Simulation summary

At the r²SCAN+rVV10 level, FeOCl (P2/c) shows a largest atomic spin magnetic moment of 3.868 Bohr magnetons.

According to rev-vdW-DF2, trigonal Hf3SSeTe4 (P3m1) (P = 2 GPa) has a near-Fermi-level density of states (DOS, window half-width ≈ 0.2 eV) of 0.271 states/eV per atom.

At the GGA-PBEsol level, tetragonal Co2Ir (I4/mcm) shows a ΔH_f of 0.45 eV atom⁻¹.

According to GGA-PBEsol, monoclinic ordered Mg0.125Zn0.875O (Cm) has a mean atomic volume of 11.9 Å³/atom.

At the MACE-MPA-0 (machine-learned potential) level, Pd3Hg4 (Immm) shows a bulk modulus B_0 of 84 GPa.

At the PET-OMat-S (machine-learned potential) level, V3Co (Pm-3n) (-2% biaxial strain in the (110) plane) shows an elastic strain energy of 11.29 meV/atom and a ⟨σ_∥⟩ (tension positive) of -7.479 GPa.

At the HSEsol level, tetragonal PtLi8 (I4/mmm) shows a near-Fermi-level density of states (DOS, window half-width ≈ 0.2 eV) of 0.320 states/eV per atom.

At the GGA-PBEsol level, tetragonal Pt5Pd2Zn (I4/mmm) (+2.4% (100) biaxial strain) shows a mean atomic volume of 14.8 Å³/atom.

At the r²SCAN level, Y2AuAg3 (P4mm) shows a mean atomic volume of 21.1 Å³/atom.

According to r²SCAN+SOC, tetragonal Zr4TaC5 (I4/m) has a ΔH_f of -1.03 eV atom⁻¹.

At the GGA-PBEsol level, orthorhombic Mg3As2O8 (Cmce) shows an electron band mass of 0.38 m_0.

At the GGA-PBEsol level, monoclinic SnMgO2 (P21/m) (at the lattice parameters of SnCdO2) (remark: doubtful) shows an electron band mass of 0.67 m_0.

According to optB86b-vdW, trigonal ordered BaCl1.5Br0.5 (P-3m1) has a calculated smallest direct gap of 3.736 eV.

According to GGA-PBEsol, tetragonal Sc6Ru4FeCo (P4/mmm) has a unit-cell edge length a of 3.148 Å, a lattice parameter c of 18.85 Å, a theoretical density of 7.011 g/cm^3, an average nearest-neighbor distance of 2.714 Å, a smallest first-neighbour distance of ruthenium of 2.703 Å and a longest Ru bond length in the first coordination shell of 3.226 Å.

At the r²SCAN level, trigonal Mg2Hg4SSe5 (P3m1) (-3% (0001) biaxial strain) shows an elastic strain energy of 13.29 meV/atom and a ⟨σ_∥⟩ (tension positive) of -2.525 GPa.

According to r²SCAN, monoclinic ordered NiSi0.25Ge0.75 (Pm) (+1.5% (010) biaxial strain) has a longest Si bond length in the first coordination shell of 2.441 Å and an out-of-plane strain ε_⊥ for the (010) orientation of -1.834 %.

At the GGA-PBEsol level, trigonal Cs2LiCrH6 (P-3m1) (↑↓↑↓ spin stacking of (10-11) planes) shows a total magnetic moment per atom of 0.00 μB per atom.

According to r²SCAN, hexagonal SrV2Al9 (P6/mmm) has a near-Fermi-level density of states (DOS, window half-width ≈ 0.4 eV) of 0.447 states/eV per atom.

At the PET-OMat-S (machine-learned potential) level, orthorhombic Lu2GaSi2 (Immm) shows a polycrystalline shear modulus in the Voigt-Reuss-Hill approximation of 55.78 GPa, a Hill-averaged Young's modulus of 138.7 GPa, an isotropic Poisson ratio (VRH) of 0.243, a polycrystalline longitudinal elastic wave velocity v_l of 4.480 km/s, a polycrystalline transverse sound velocity of 2.611 km/s and a θ_D from elastic constants of 321.4 K.

At the GFN1-xTB (tight binding) level, rhombohedral Mo15Sn2Se19 (R-3c) (-1% (0001) biaxial strain) shows a mean atomic volume of 22.3 Å³/atom.

According to r²SCAN, tetragonal CrNi6Bi (P4/mmm) has a ΔH_f of 0.13 eV atom⁻¹.

At the GGA-PBEsol level, Sr2AlNbO6 (P4/mmm) (+2% uniaxial strain along [001]) shows a mean atomic volume of 12.1 Å³/atom.

According to PET-OMat-S (machine-learned potential), rhombohedral Pb3ZnSTe3 (R3m) has a polycrystalline shear modulus in the Voigt-Reuss-Hill approximation of 4.02 GPa, a Hill-averaged Young's modulus of 11.40 GPa, a C11 of 28.35 GPa, a C12 of 15.82 GPa, a C13 of 20.78 GPa and a C33 of 52.58 GPa.

At the DFT-LDA level, orthorhombic ordered Co2Si0.5Ge0.5 (Pmn21) (at the lattice parameters of Ru4SiGe) shows a total magnetic moment per atom of 0.56 μB per atom.